[r2SCAN] baddeleyite-type hafnium dioxide, complex formed by a H interstitial defect and Hf-site Mg, defect charge of -1: q_Bader(Hf) for one atom 3.3 Å from the defect center = 2.63 e, q_Bader(O) for one atom 3.6 Å from the defect center = -1.36 e, q_Bader(Hf) for one atom 3.6 Å from the defect center = 2.64 e
[rev-vdW-DF2] (111) surface of germanium covered by hydrogen atoms, band of the bend of GeH bonded to three Ge (2 modes per cell) at the reacting site before the step AsH3(g) + H* → AsH2* + H2(g) (at a surface Ge atom), simulation cell of 1.2 nm²: harmonic band position averaged over modes with intensities as weights = 531 cm⁻¹
[a collision-limit estimate on CCSD(T)//PBE0-D3(BJ) with Lindemann falloff] gas-phase reaction ZrBr4 → ZrBr3 + Br (remark: not checked against measurements): log10 of an upper bound on the rate constant in s⁻¹ at 300 °C, in 100 Pa of N2 = -20.1
[r2SCAN-D4//ωB97X-D3(BJ)] gaseous GaCl2(Me-amd), name: dichloro(N,N'-dimethylacetamidinato)gallium (remark: not checked against measurements): vertical IE = 8.32 eV, adiabatic ionization energy = 7.99 eV, AEA (anion rearranges) = 0.49 eV, VDE (rearranged anion) = 3.00 eV
[RPBE + transition-state theory with r2SCAN vibrations] Zr_ad on Si/Zr-terminated C49-ZrSi2(001), ideal, unreconstructed surface (remark: the same calculation in r2SCAN missed its lab check on pure metals' adatoms; its lowest form is Zr on Si's site plus Si adatom; a lower path may exist; uses lower magnetic states in which it wasn't relaxed; this ideal face wouldn't be stable in equilibrium): base-10 logarithm of the defect diffusion coefficient (cm²/s) parallel to [100] at 300 °C = -13.1, log₁₀ δD (surface mass transport, cm³/s, 100 °C, along [100], stoichiometric) = -50.6, log₁₀ δD (surface mass transport, cm³/s, 300 °C, along [100], stoichiometric) = -36.3, log₁₀ δD (surface mass transport, cm³/s, 400 °C, along [100], stoichiometric) = -32.4
[ωB97M-V//r2SCAN+rVV10] AlMe2Cl adsorbed on fluorinated β-Ga2O3(010), with 2.9 terminal F and 8.7 bridging F per nm², coverage 0.73 per nm², reacted: split into AlCH3 (on F and O), CH3 (on Ga) and Cl (on Ga), 1 Al-C and 1 Al-Cl bonds opened (remark: not checked against measurements; counts from the monomer, though the vapour can be largely dimers; the surface is metastable, as it has a lower form; other products may be lower): reactive chemisorption energy, gas-phase reference (negative = exothermic) = -3.51 eV
[ωB97M-V/SMD//B3LYP-D4] the aqueous cleavage of the Sn-O bond of Sn(OH)3-OSn(OH)3 (a cluster model of SnO2) by HF2⁻, 3 further explicit waters, etchant at 1 mol/L, a path on which the metal first binds the new group (remark: this method missed its lab check; includes the metal's uptake of water; the metal may hold too few waters; forms with a further bridge, which can be much lower, were left out): Gibbs free energy of the reactant complex relative to the separated reactants at 25 °C = -50.7 kJ mol⁻¹, relative Gibbs energy of TS1 (Sn-F bond forming and H transfer, 25 °C, separated reactants taken as zero) = -39.1 kJ mol⁻¹, ΔG for forming the first intermediate, with the bond unbroken and a new non-water ligand on the metal, from the separate reactants at 25 °C = -89.1 kJ mol⁻¹, relative Gibbs energy of TS2 (Sn-F formation and H transfer, 25 °C, separated reactants = 0) = -54.9 kJ mol⁻¹, G_rel of intermediate 2 after coordination of a new non-water ligand to the metal and before bond cleavage (25 °C, reference: separated reactants) = -124.7 kJ mol⁻¹, free energy of the third transition state (Sn-O bond breaking) with respect to the isolated reactants at 25 °C = -80.9 kJ mol⁻¹
[DD-PBE0] O interstitial in low-density amorphous InGaZnO4 (5.24 g/cm³), site with a peroxide configuration at q = 0, O–Zn = 2.11 Å and O–In = 2.21 Å on one O, O–Ga = 1.90 Å and O–In = 2.25 Å on the other (remark: a learned potential made the glass; not checked against measurements, and a related check on crystals missed; a single hole may be bound too weakly; one site in one model): effective electron–electron correlation energy U = -0.39 eV
[r2SCAN+rVV10] Ti(OiPr)4 adsorbed on Si0.5Ge0.5(100)-(2×1), with one H on each dimer atom, not dissociated, surface concentration 0.41E14 cm-2 (remark: one random arrangement of the alloy): E_def(surface) = 0.01 eV, adsorbate deformation energy = 0.04 eV, interaction energy of the deformed adsorbate and surface = -0.81 eV, nonlocal correlation contribution to the adsorption energy (dispersion) = -0.59 eV
[TASK on r2SCAN geometries] B-doped Si3Ge (P-4m2, 0.694% of Si sites substituted, 2.5×10²⁰ cm⁻³), ordered alloy, periodic array of neutral dopants, site beside 4 Si, at the undoped r2SCAN lattice, site symmetry -42m, no spin-orbit coupling (remark: not checked against measurements; another form is close in energy, and other methods may prefer it): VBM energy of the doped crystal relative to the pristine VBM, after alignment at the host cores = 0.037 eV, band-unfolding weight of the VBM state = 99 %, B share of the VB edge = 0.9 %, doping-induced conduction band edge shift (aligned at the host cores) = 0.012 eV, Bloch character retained by the conduction band edge = 100 %, B contribution to the conduction band minimum = 0.0 %
[r2SCAN] amorphous In-Zn oxide (In:Zn = 1:3), O atom (bonded to 2 In and 2 Zn; 3.56 Å from the defect) at an O vacancy (charge 0; the missing O was bonded to 1 In and 3 Zn; nearest metals Zn at 1.7 Å, Zn at 1.8 Å, In at 2.0 Å, Zn at 2.4 Å and In at 3.3 Å) (remark: not checked against measurements; a learned potential made the glass; with the core hole its sign may differ): initial-state O 1s core-level binding energy shift relative to the O average in the defect-free film = 0.43 eV, ΔE_B(O 1s, initial state) with respect to the same site in the defect-free cell = 0.10 eV
[r2SCAN+rVV10//rev-vdW-DF2] the reaction CH2OH* → CH2* + OH* on Al-terminated γ-TiAl(110) (remark: not checked against measurements; the slab's lower magnetic state isn't used): Δ_rE for separately adsorbed species = -1.96 eV
[ωB97M-V//ωB97X-D3(BJ)] gas-phase dissociative ionization e⁻ + SnMe → Sn + CH3⁺ + 2 e⁻ (remark: not checked against measurements; an atom's spin-orbit lowering may be too small): reaction threshold energy from thermochemistry at 0 K = 12.00 eV
[rev-vdW-DF2] SiF3CH3* on Ru(0001) (remark: this method missed its lab check on binding energies): G_ads (harmonic), 10 Pa, 200 °C = 0.82 eV, G_ads (harmonic), 10 Pa, 300 °C = 1.04 eV, G_ads (harmonic), 10 Pa, 400 °C = 1.26 eV
[DD-r2SCAN] α-quartz silicon dioxide, Ir interstitial defect, M_tot = 2 μ_B at q = +1, M_tot = 1 μ_B at q = 0, metastable state at q = +1 (remark: such values missed their lab check): PL FWHM (0 K, hole capture, initial charge 0) = 0.54 eV
[HISS] Si(001) surface covered with SiO2, Si dangling bond (backed by three Si, a model of the Pb1 centre) with As in place of the Si near the interface, distance from interface 2 into the Si: 0.7 Å (remark: one site in one model; not checked against measurements): passivation reaction energy (negative if exothermic) exchanging atoms with grey As and Si (Fermi level at mid-gap of Si) = -1.52 eV
[ωB97M-V//r2SCAN+rVV10] atomic F adsorbate on Si(110) capped with one H per top Si atom, coverage of 0.80 × 10¹⁴ cm⁻² (remark: not checked against measurements; a bond of the surface opens): energy of adsorption, negative when adsorption is favorable = -3.26 eV, adsorption energy relative to ½ F2 = -2.44 eV
[r2SCAN+rVV10] borophosphosilicate glass (Si28B6P4O75, B:P:Si = 3:2:14), reaction B-O + H2O → B-OH + H-O of one molecule with one B-O bond, in the product state for a representative 1.37 Å B–O bond, attacked B coordinated by 3 O, leaving O by 1 B and 1 Si at 138° to the bond (remark: the glass is a bond-switching model): distance between the attacked B and the leaving O = 2.59 Å, r(B_attacked–O_molecule) = 1.37 Å, O(molecule)–H(transferred) distance = 3.42 Å, distance between the leaving-group oxygen and the transferring hydrogen = 0.97 Å
[ωB97X-D3(BJ)] gaseous VF4⁻, triplet, anion of: vanadium tetrafluoride: zero-point vibrational energy (ZPVE) = 0.204 eV, lowest harmonic vibrational frequency = 146 cm⁻¹, highest vibrational frequency in the harmonic approximation = 612 cm⁻¹
[transition-state theory with Eckart tunneling on r2SCAN-D4//ωB97X-D3(BJ) (ωB97X-V for some structures)] bimolecular oxidative-addition reaction between Ru(C6H6)(g) and CH3OH(g) producing RuH(C6H6)(CH3O)(g) (remark: the same calculation in ωB97M-V missed its lab check on rates; needs a change of spin, so may be far slower; may be far slower at low pressure): log10 k_HPL (singlet pathway, T = 100 °C, k in cm³/molecule/s) = -10.6, log10 k_HPL (singlet pathway, T = 200 °C, k in cm³/molecule/s) = -11.5, log10 k_HPL (singlet pathway, T = 300 °C, k in cm³/molecule/s) = -12.0, log10 k_HPL (singlet pathway, T = 400 °C, k in cm³/molecule/s) = -12.3
[LAK on r2SCAN geometries] amorphous In-Ga-Zn oxide (In:Ga:Zn = 2:2:1), Ga atom (bonded to 4 O; 2.62 Å from the defect) at interstitial H (charge -1; as H on metal; nearest metals In at 1.7 Å, Ga at 2.5 Å, Ga at 2.6 Å, Ga at 3.3 Å and Ga at 3.3 Å) (remark: such values missed their lab check; a learned potential made the glass; the structure isn't a minimum in HSE06; usually not the lowest form at this charge): quadrupole interaction constant C_Q of the ⁷¹Ga nucleus = 34.9 MHz
[scalar-relativistic r2SCAN] an isolated pair of neutral Cr and Kr atoms, lowest electronic state found, relative to the separate atoms (remark: not checked against measurements): interaction potential at an internuclear distance of 0.25 Å = 9075.2 eV, interaction potential at an internuclear distance of 0.3 Å = 5962.9 eV, interaction potential at an internuclear distance of 0.35 Å = 4093.7 eV, interaction potential at an internuclear distance of 0.4 Å = 2788.6 eV, interaction potential at an internuclear distance of 0.45 Å = 1965.3 eV, interaction potential at an internuclear distance of 0.5 Å = 1433.8 eV
[r2SCAN] amorphous oxide with a metal composition of In:Ga:Zn = 4:1:1, O atom (bonded to 3 In; 3.63 Å from the defect) at an O vacancy (charge 0; the missing O was bonded to 4 In; nearest metals In at 1.7 Å, In at 1.9 Å, In at 2.4 Å, In at 2.7 Å and In at 3.5 Å) (remark: such values missed their lab check; a learned potential made the glass): ¹⁷O NMR quadrupolar coupling parameter C_Q = 3.34 MHz, quadrupole asymmetry parameter η = 0.37
[transition-state theory on rev-vdW-DF2//r2SCAN+rVV10] hydroxylated monoclinic ZrO2(-111) facet bearing 4.5 bridging OH groups per square nanometer, bis(ethylcyclopentadienyl)ruthenium adsorbed on a full inhibitor layer of butylphosphonic acid (bound by BuPO3H2 + OH* → PC4H10O3* + H2O; 4.5 per nm²), lateral cell area 1.33 nm², under 10 Pa of gas (remark: not checked against measurements; the reference layer relaxed to a lower form; with estimated vibrations): log10(equilibrium coverage) of the molecularly adsorbed species at 250 °C, as a fraction of sites and with reactions neglected = -8.4